Calculated properties

Re5 V3 (P4/mmm) was studied in PET-OMat-S (machine-learned potential), where its shear modulus (Hill average) equals 136.0 GPa, its Young's modulus (Hill average) equals 351.9 GPa, its elastic constant C11 equals 464.1 GPa, its elastic constant C12 equals 188.2 GPa, its elastic constant C13 equals 199.6 GPa and its elastic constant C33 equals 460.5 GPa. Within GFN1-xTB (tight binding), Ge3 Si5 (P1) is found to have a density of states within about 0.2 eV of the Fermi level of 0.107 states/eV per atom. Ta4NiCo (I422) (+1.5% uniaxial strain along [001]) was studied in HSE06 hybrid DFT, where its lowest optical phonon at the zone centre (negative if imaginary) equals -38.60 cm⁻¹. Within PET-MAD-S 1.6 (machine-learned potential), Li4 Pb1 Rh4 Si3 (I4mm) is found to have a volume of 16.9 Å³/atom. Within r2SCAN meta-GGA, cubic AlN (F-43m) (+3% biaxial strain in the (001) plane) is found to have an energy relative to the unstrained cell of 15.74 meV/atom and a mean in-plane stress, positive in tension of 7.907 GPa. In the lab, InP (F-43m) shows a thermal conductivity of 0.7 W/(cm K) (zincblende, 300 K). Within PET-OMAD-S (machine-learned potential), ZB InP is found to have a mean lattice thermal conductivity at 300 K of 60.96 W/(m K) and a mean lattice thermal conductivity at 300 K with a single isotope of each element of 61.58 W/(m K). As1 In3 N1 Sb1 (P3m1) (+1% uniaxial strain along [1-100], other dimensions held) was studied in TM, where its density of states within about 0.2 eV of the Fermi level equals 0.169 states/eV per atom. Within HISS, C1 Ga2 Ti6 (P4/mmm) is found to have a density of states within about 0.2 eV of the Fermi level of 0.580 states/eV per atom. Within r2SCAN meta-GGA, F6 Hg1 Rb1 Sc1 (P312) (-1.2% uniaxial strain along [11-20]) is found to have a lowest optical phonon at the zone centre (negative if imaginary) of 39.95 cm⁻¹, a mean electronic relative permittivity of 2.140 and a long-wavelength refractive index (mean over directions) of 1.463. Ba1 F4 Hg1 (P4/mmm) was studied in GGA-PBEsol (remark: without LO-TO splitting), where its top optical phonon equals 351 cm-1. Within r2SCAN meta-GGA, Br3 Cl1 Cs2 Pd1 (Amm2) is found to have a density of 3.710 g/cm³, a mean distance to the nearest neighbour of 2.739 Å, a lattice constant a of 4.815 Å, a lattice constant b of 10.74 Å, a lattice constant c of 11.21 Å and a mean distance from the Cs site to its 8 nearest neighbours of 3.666 Å. Within PET-OMat-S (machine-learned potential), In6PAs4Sb (P3m1) is found to have a bulk modulus of 46 GPa.